According to vdW-DF3-opt2, neutral antisite Mg on the Cd sublattice (Mg(Cd)) (site 1 of 2) in Zn₂Cd₃Mg₃O₈ (Amm2) (calculated in a cell of 32 atoms) has a calculated largest gap near E_F of 0.476 eV and a calculated HOMO-LUMO energy gap ΔE_HL of 0.476 eV.

At the DFT-PBEsol level, In5Al3Sb8 (Cm) shows a calculated HOMO-LUMO energy gap ΔE_HL of 0.101 eV.

According to r²SCAN+rVV10, the (11-20) surface of IrCdRbCl₆ (P312) (13.0 Å slab) has an E_surf of 0.48 J m-2.

According to DFT-PBEsol, a neutral O interstitial in TaNi14Zn (P4/mmm) (32-atom cell) has a DOS within ~0.4 eV of E_F of 1.315 states/eV per atom, a spin polarization near E_F of -38.15 %, a total magnetization of the cell of 9.4 Bohr magnetons and a maximum spin magnetic moment on a single atom of 0.642 Bohr magnetons.

According to DFT (LDA), ZnV₄C₂S (P-6m2) has a DOS within ~0.2 eV of E_F of 0.692 states/eV per atom.

According to r²SCAN+D3(BJ), a B-for-P substitution (B(P)) in MnP-type WP (site fraction 1/16) has a ΔE_sub of 1.13 eV.

At the SOGGA level, the (100) surface of InPd₂Ti₂ (P4/mbm) (3.7 Å slab) shows a DOS within ~0.2 eV of E_F of 1.590 states/eV per atom.

According to HSEsol, the (010) surface of AlCa₂GeAs (P2₁/m) (4.2 Å slab) has a calculated E_g^dir of 0.900 eV.

At the r²SCAN0 level, a neutral missing Mg atom (v(Mg)) in WMg₂SrN₄ (Pmn2₁) (calculated in a cell of 32 atoms) shows a calculated largest gap near E_F of 2.768 eV, a calculated HOMO-LUMO energy gap ΔE_HL of 1.463 eV, a total magnetization of the cell of 2 Bohr magnetons and a maximum spin magnetic moment on a single atom of 0.543 Bohr magnetons.

At the SG4 level, Sn₃InRh₄La₂ (P-4m2) shows a DOS within ~0.4 eV of E_F of 0.733 states/eV per atom.

At the DFT-r2SCAN level, the (100) surface of Sn₂PbTe₃ (Immm) (11.2 Å slab) shows an ionisation energy of 4.34 eV.

At the PET-OMAD-S (machine-learned potential) level, AuIrRhRuMg₄ (P2/m) shows a S-wave velocity of the polycrystalline material of 2.507 km s⁻¹ and a Debye temperature derived from elastic moduli of 337.3 K.

At the DFT-r2SCAN level, a neutral Au vacancy (site 4 of 5) in Au14AgAl (P4/mmm) (32-atom cell) shows an average outward displacement of the defect's nearest neighbors of -0.072 angstrom and a maximum host-atom displacement Δr_max of 0.087 angstrom.

At the DFT (LDA) level, the (010) surface of PdFeSb₄ (P2₁/c) (12.7 Å slab) shows a DOS within ~0.2 eV of E_F of 0.493 states/eV per atom.

At the DFT-r2SCAN level, Cu₃Fe₂Ni₃ (Cmmm) shows an enthalpy of formation of 0.04 eV per atom.

According to r²SCAN+rVV10, the (101) surface of Hf4IrAs (P4/mcc) (6.3 Å film) has a DOS within ~0.2 eV of E_F of 0.839 states/eV per atom.